Simulation summary

Crystal, Case, Theory, Result
180° domain wall on (100) in polar orthorhombic (Pca21) HfO2, "half-unit-cell shift of the polar layers, tetragonal pattern preserved, -2% biaxial strain transverse to the polar axis", r²SCAN+rVV10, ⟨d(Hf)⟩ in the domain interior 2.125 Å; average bond length of Hf at the domain wall 2.131 Å; mean Hf bond length at the transition state for domain-wall motion 2.135 Å
the 180° domain wall on (010) in polar orthorhombic (Pca21) Hf0.5Zr0.5O2, "with the tetragonal pattern reversed and the polar layers in register, which is locally Pbca, cations ordered in planes that alternate along c, at +1% biaxial strain across the polar axis", r²SCAN+rVV10, ⟨d(Hf)⟩ in the domain interior 2.154 Å; ⟨d(Zr)⟩ in the domain interior 2.169 Å; average bond length of Hf at the domain wall 2.151 Å; average bond length of Zr at the domain wall 2.167 Å; mean Hf bond length at the transition state for domain-wall motion 2.198 Å; mean Zr bond length at the transition state for domain-wall motion 2.207 Å